According to r2SCAN, HoNi6Pt24Pb in Pm (remark: 4f moments left out) has a net magnetic moment μ of 0.33 Bohr magnetons per atom.

At the r2SCAN+rVV10 level, Cs6C32Te9 in Pmm2 shows a net magnetic moment μ of 0.00 Bohr magnetons per atom.

At the r2SCAN level, Mn6Ge in C2/m shows a net magnetic moment μ of 0.00 Bohr magnetons per atom.

According to r2SCAN, La11Cr4ThN20 in P4 has a net magnetic moment μ of 0.00 Bohr magnetons per atom.

At the r2SCAN level, Ba3CuScZrO7 in P4/nmm shows a net magnetic moment μ of 0.00 Bohr magnetons per atom.

At the r2SCAN level, Th2CoGe2 in C2/m shows a net magnetic moment μ of 0.00 Bohr magnetons per atom.

According to r2SCAN, BaSrAu4O8 in I-4 has a net magnetic moment μ of 0.00 Bohr magnetons per atom.

At the r2SCAN+U level, Tl2Cr3O12 in C2/c shows a net magnetic moment μ of 0.00 Bohr magnetons per atom.

According to r2SCAN, CsSc3O5 in R32 has a net magnetic moment μ of 0.00 Bohr magnetons per atom.

According to r2SCAN, CoTeSe in Pca21 has a net magnetic moment μ of 0.33 Bohr magnetons per atom.

At the r2SCAN+rVV10 level, BiInTe2 in R-3m shows a net magnetic moment μ of 0.00 Bohr magnetons per atom.

At the r2SCAN+rVV10 level, Lu2NiSb2 in I-42d shows a net magnetic moment μ of 0.00 Bohr magnetons per atom.